RPBE//r2SCAN+rVV10 gives the reaction Ru(acac)2(CO)2 → Ru(acac)(CO)2* + acac* (Ru(acac)2(CO)2 = bis(acetylacetonato)dicarbonylruthenium) on bare TiN(100) surface (in-plane cell area 1.78 nm²) (remark: r2SCAN+rVV10 missed its lab check on barriers; from a constrained structure, not a true saddle) a TS energy relative to separated reactants of 0.74 eV. transition-state theory on rev-vdW-DF2//r2SCAN+rVV10 gives the reaction Hf(NEtMe)4 → HfC12H32N4(H)* (in which the surface's O-H bond parts, with what it took from the surface in brackets; Hf(NEtMe)4 = tetrakis(ethylmethylamido)hafnium) at a full inhibitor layer of trimethoxy(propyl)silane (bound by Si(nPr)(OMe)3 + H* → SiC5H13O2* + CH4O; 2.5 per nm²) on amorphous HfO2 with 6.7 OH per nm² (1.19 nm² cell, gas at 10 Pa) (remark: not checked against measurements; an unconfirmed saddle; one patch of a glass that a learned potential made; other bonds change too; with estimated vibrations) a log10(k_rev/s⁻¹) at 250 °C of 1.5. transition-state theory on optB88-vdW//r2SCAN+rVV10 predicts that the reaction AlH3(NMe3) → AlH3* + NMe3 (AlH3(NMe3) = trihydrido(trimethylamine)aluminium) at a full inhibitor layer of (dimethylamino)trimethylsilane (bound by SiMe3(NMe2) + H* → SiC3H9* + C2H7N; 2.8 per nm²), less one molecule per cell, on amorphous SiO₂ with 4.1 OH/nm² (1.45 nm² surface unit cell, gas-phase pressure of 10 Pa) (remark: not checked against measurements; from a constrained structure, not a true saddle; one patch of a glass that a learned potential made; the products lie above the transition state; the slab has a lower form; with estimated vibrations) has a log10 of the net rate per site in s⁻¹ at 150 °C, for this reaction in the absence of competing ones of -0.6, a log10 of the net rate per site in s⁻¹ at 250 °C, for this reaction in the absence of competing ones of 0.2 and a log10 of the net rate per site in s⁻¹ at 350 °C, for this reaction in the absence of competing ones of 0.8. r2SCAN+rVV10 predicts that the reaction HfCl4 → HfCl3* + Cl* at a full inhibitor layer of butanethiol (bound by BuSH → C4H9S* + ½ H2; 5.7 per nm²) on Ru(0001)-(2×2)-O (0.25 ML, hcp sites) (in-plane cell area 1.76 nm²) (remark: the inhibitors move aside, over an unknown barrier) has a q_Bader of the reacting Ru atom at the transition state of 0.40 e, a q_Bader of the reacting O atom at the transition state of -1.14 e, a q_Bader of the reacting Hf atom at the transition state of 2.45 e and a q_Bader of the reacting Cl atom at the transition state of -0.50 e. r2SCAN+rVV10 gives the reaction [C4H10O3Si]H* + HfCp(NMe2)3 → [C4H10O3Si]Hf(C5H5)(NMe2)2* + HNMe2 (HfCp(NMe2)3 = (cyclopentadienyl)tris(dimethylamido)hafnium) at a full inhibitor layer of butyltrihydroxysilane (bound by Si(nBu)(OH)3 → SiC4H11O3* + ½ H2; 5.4 per nm²), less one molecule per cell, on bare W(110) surface (in-plane cell area 1.48 nm²) (remark: an unconfirmed saddle; the reference layer relaxed to a lower form) an interatomic distance between the reacting hydrogen and nitrogen atoms at the transition state of 1.07 angstrom, an interatomic distance between the reacting hafnium and oxygen atoms at the transition state of 2.95 angstrom, an interatomic distance between the reacting oxygen and hydrogen atoms at the transition state of 1.58 angstrom and an interatomic distance between the reacting hafnium and nitrogen atoms at the transition state of 2.26 angstrom.